Calculated properties

## bare Ru(0001) versus methylated amorphous SiO2 (a model of SiOCH), with 2.8 Si-CH3 and 1.4 OH per nm², initial uptake of tricarbonyl(1,3-cyclohexadiene)ruthenium after the inhibitor acetylacetone (enol) (100 Pa; a layer with a one-molecule gap in each cell wherever it stays), precursor at 10 Pa
transition-state theory on optB88-vdW//r2SCAN+rVV10 (no better than guessing on published processes) results
remark: r2SCAN+rVV10 missed its lab check on sticking probabilities; first steps on ideal surfaces, not a film's selectivity; one patch of a glass that a learned potential made; the limits are for a further step that takes 1 s or no time; the slab may have a lower form; this approach missed its lab check on selectivity; uptake on Ru(0001) may be too high
lower limit of log10 of the uptake rate on Ru(0001) over that on SiOCH (150 °C): 11.7
lower limit of log10 of the uptake rate on Ru(0001) over that on SiOCH (250 °C): 10.7
lower limit of log10 of the uptake rate on Ru(0001) over that on SiOCH (350 °C): 10.0
upper limit of log10 of the uptake rate on Ru(0001) over that on SiOCH (150 °C): 13.3
upper limit of log10 of the uptake rate on Ru(0001) over that on SiOCH (250 °C): 12.6
upper limit of log10 of the uptake rate on Ru(0001) over that on SiOCH (350 °C): 11.4

## amorphous In-Ga-Zn-O (In:Ga:Zn = 3:1:1), In atom (with a share of the trapped electrons; neighbours O at 2.21, 2.27, 2.40 and 2.50 Å; nearest metal Zn at 2.63 Å; 2.54 Å from the defect) at interstitial H (charge -1; as a hydroxyl; nearest metals In at 2.5 Å, Zn at 2.7 Å, In at 2.7 Å, In at 2.8 Å and Zn at 3.1 Å)
HSE06 ΔSCF on r2SCAN geometries results
remark: not checked against measurements; a learned potential made the glass; it may ionize in a larger cell; metals trap two of the electrons, and in HSE06 such forms are almost never as stable as charge +1; without the cell's charged background, about 0.2 eV higher per unit of positive charge
core-level In 3d binding-energy shift (relative to its element's mean in the defect-free film): -0.62 eV

## isolated B⁰–Se⁰ atom pair, lowest electronic state found, relative to the separated-atom limit
scalar-relativistic PBE0 results
remark: not checked against measurements
interaction energy (0.1 Å apart): 11780.3 eV
interaction energy (0.125 Å apart): 8148.5 eV
interaction energy (0.15 Å apart): 5879.9 eV
interaction energy (0.2 Å apart): 3349.4 eV
interaction energy (0.25 Å apart): 2105.2 eV
interaction energy (0.3 Å apart): 1430.1 eV

## Al-substituting Mg at the [001] symmetric tilt Σ5 (310) grain boundary in CsCl-type RuAl, areal solute density 1/0.84 nm⁻²
DFT-PBEsol results
remark: not checked against measurements
Rice-Wang change in the work of separation per solute atom (negative if embrittling) (solute left where the cleavage finds it): -0.25 eV

## gas-phase reaction Si2Cl6 + NH3 → SiCl3(NH2) + SiHCl3
PBE0-D3(BJ) results
remark: not checked against measurements
reaction enthalpy at 298 K: -59.9 kJ/mol
reaction entropy at 298 K and 1 bar: 35 J/(mol K)

## a-InGaZnO4 (cooling rate 3 K/ps), O atom (bonded to 1 In, 1 Ga and 2 Zn; 3.11 Å from the defect) at interstitial H (charge -1; as a hydroxyl; nearest metals Ga at 2.4 Å, In at 2.6 Å, Ga at 2.7 Å, Ga at 2.9 Å and Zn at 3.1 Å)
LAK on r2SCAN geometries results
remark: such values missed their lab check; a learned potential made the glass; metals trap two of the electrons, and in HSE06 such forms are almost never as stable as charge +1; the sign means little, as η is near 1
quadrupole coupling C_Q of ¹⁷O: -1.94 MHz

## fluorine-terminated silicon (110) with one Si-F bond per top-layer atom, etch step (*Si)(*SiF)2SiF + MeOH(g) → (*Si)(*SiF)2Si(OCH3) + HF(g) (MeOH replacing F), simulation box with 1.25 nm² in-plane area
HSE06-D3(BJ)//r2SCAN+rVV10 with a CCSD(T) cluster correction results
remark: r2SCAN+rVV10 missed its lab check on barriers
activation barrier (from the adsorbed state): 1.32 eV
transition-state energy (relative to the separated reactants): 0.87 eV
reverse barrier (from the adsorbed products): 0.64 eV
overall barrier (largest rise from any state to a later one, desorption included): 1.32 eV

## clean (111) facet of Cu, reaction [C4H9S]* + RuCp2 → C5H5* + [C4H9S]Ru(C5H5) (RuCp2 = bis(cyclopentadienyl)ruthenium) at a full inhibitor layer of butanethiol (bound by BuSH → C4H9S* + ½ H2; 6.1 per nm²), 1.48 nm² supercell, gas pressure 10 Pa
transition-state theory on optB88-vdW//r2SCAN+rVV10 results
remark: not checked against measurements; a surface atom is drawn up, over an unknown barrier; an inhibitor lifts off the surface, over an unknown barrier; from a constrained structure, not a true saddle; its electronic state is in doubt; the final products' energy is unknown; with estimated vibrations
log10 of the net rate per site in s⁻¹, ignoring competing reactions (150 °C): -51.9
log10 of the net rate per site in s⁻¹, ignoring competing reactions (250 °C): -41.9
log10 of the net rate per site in s⁻¹, ignoring competing reactions (350 °C): -35.1